First-principles data

rutile TiO2 with 1 Mg for Ti and 1 W for Ti in 16 formula units, lowest arrangement found, stress-free, space group Fmm2, the ideal rutile cell's axes a ≤ b | LDA (remark: not checked against measurements) | cell parameter a: 4.565 Å | cell parameter along the b axis: 4.565 Å | unit cell parameter c: 2.927 Å | V_cell/Z: 30.50 Å^3 | largest departure of a unit-cell angle from 90°: 0.2 deg